Calculated properties

We ran rev-vdW-DF2 on the splitting of adsorbed SiHCl into adsorbed SiCl and one hydrogen adatom on the silicon-terminated (210) face of HfSi (axis lengths b < c < a) (remark: this method missed its lab check) and found that its reaction barrier measured from the adsorbed reactant is 0.45 eV.
We ran rev-vdW-DF2 on the reaction CH2C* → CHC* + H* on Si-terminated tetragonal WSi2(112) (remark: this method missed its lab check; the surface itself rearranges) and found that its reaction barrier measured from the adsorbed reactant is 1.05 eV.
When the surface reaction RhHF5_ads → RhF5_ads + H_ads on single-crystal Rh(111) is calculated with optB88-vdW//rev-vdW-DF2 (remark: the same calculation in rev-vdW-DF2 missed its lab check), the reaction barrier measured from the adsorbed reactant is 0.04 eV.
When the reaction O2* → 2 O* on Ru(0001) precovered with 1.3 (Cp) per nm² (1.59 nm² cell) is calculated with RPBE//rev-vdW-DF2 (remark: an adsorbed state may be short-lived; it may split as it lands), the reaction barrier measured from the adsorbed reactant is 0.02 eV.